DFT results

amorphous In-Ga-Zn-O (In:Ga:Zn = 1:1:2), In atom (with a share of the trapped electrons; neighbours O at 2.10, 2.20 and 2.21 Å; nearest metal In at 2.86 Å; 1.7 Å from the defect) at an O vacancy with one H 3.1 Å away (charge -1; as H on metal; the missing O was bonded to 1 In, 1 Ga and 2 Zn; the metals nearest to the vacant site are In at 1.7 Å, In at 2.1 Å, Zn at 2.2 Å, Ga at 2.7 Å and Zn at 3.2 Å)
functional: HSE06 on r2SCAN geometries
remark: such values missed their lab check, which had only other elements; a learned potential made the glass; metals trap two of the electrons, and in HSE06 such forms are almost never as stable as charge +1; includes a lasting rearrangement of the glass
¹¹⁵In quadrupole coupling C_Q (eQV_zz/h): -268 MHz
EFG tensor asymmetry: 0.42

a-In2O3, In atom (bonded to 6 O; 3.41 Å from the defect) at an O vacancy (charge +2; the missing O was bonded to 3 In; nearest metals In at 2.1 Å, In at 2.2 Å, In at 2.5 Å, In at 3.4 Å and In at 3.8 Å)
functional: HSE06 on r2SCAN geometries
remark: such values missed their lab check, which had only other elements; a learned potential made the glass
¹¹⁵In quadrupole coupling C_Q (eQV_zz/h): 215 MHz